Calculated properties

Within PBEsol, Ge1 Mn1 Pd2 in Fm-3m (lattice fixed to that of MnCo2Ge) is found to have an electronic DOS in a window of about ±0.2 eV centered on the Fermi energy of 0.541 states/eV per atom, a mean Fermi speed of 4.870 10⁵ m/s, a spin polarization near EF of -34.00 % and a highest spin moment of any atom of 3.245 Bohr magnetons.